## ZrGeSe3S (Cmc21, No. 36)
r²SCAN+rVV10 results
highest lattice vibrational frequency: 418 cm⁻¹
maximum longitudinal phonon frequency at the Gamma point: 418 cm⁻¹
⟨ω_ph⟩: 177 cm⁻¹
first-moment Debye temperature: 339 K
largest gap in the phonon spectrum: 117 cm⁻¹
zero-point vibrational energy (ZPVE): 32.9 meV per atom

## stannite Cu2MnSnSe4 (I-42m)
DFT (r2SCAN) results
remark: may be too low, without LO-TO splitting
highest lattice vibrational frequency: 240 cm⁻¹

## BaAu2SnSe4 (I222)
r²SCAN+rVV10 results
highest lattice vibrational frequency: 241 cm⁻¹
maximum longitudinal phonon frequency at the Gamma point: 241 cm⁻¹
⟨ω_ph⟩: 115 cm⁻¹
first-moment Debye temperature: 221 K
largest gap in the phonon spectrum: 26 cm⁻¹
zero-point vibrational energy (ZPVE): 21.4 meV per atom

## gamma′-TaCo3
DFT (r2SCAN) results
highest lattice vibrational frequency: 278 cm⁻¹
⟨ω_ph⟩: 192 cm⁻¹
first-moment Debye temperature: 369 K
largest gap in the phonon spectrum: 0 cm⁻¹
zero-point vibrational energy (ZPVE): 35.8 meV per atom
isochoric specific heat capacity (298 K): 0.258 J g⁻¹ K⁻¹

## potassium tetrafluoroindate (Pnma, No. 62)
DFT (r2SCAN) results
highest lattice vibrational frequency: 560 cm⁻¹
⟨ω_ph⟩: 228 cm⁻¹
first-moment Debye temperature: 437 K
largest gap in the phonon spectrum: 62 cm⁻¹
zero-point vibrational energy (ZPVE): 42.3 meV per atom
isochoric specific heat capacity (298 K): 0.573 J g⁻¹ K⁻¹

## MnCu4Sn (F-43m)
DFT (r2SCAN) results
highest lattice vibrational frequency: 331 cm⁻¹
⟨ω_ph⟩: 149 cm⁻¹
first-moment Debye temperature: 285 K
largest gap in the phonon spectrum: 21 cm⁻¹
zero-point vibrational energy (ZPVE): 27.6 meV per atom
isochoric specific heat capacity (298 K): 0.333 J g⁻¹ K⁻¹

## alpha-vanadia (Pmmn, No. 59)
r²SCAN+rVV10 results
highest lattice vibrational frequency: 1106 cm⁻¹
maximum longitudinal phonon frequency at the Gamma point: 1104 cm⁻¹
⟨ω_ph⟩: 425 cm⁻¹
first-moment Debye temperature: 815 K
largest gap in the phonon spectrum: 35 cm⁻¹
zero-point vibrational energy (ZPVE): 79.0 meV per atom

## copper selenophosphate (I-42m, No. 121)
DFT (r2SCAN) results
remark: may be too low, without LO-TO splitting
highest lattice vibrational frequency: 364 cm⁻¹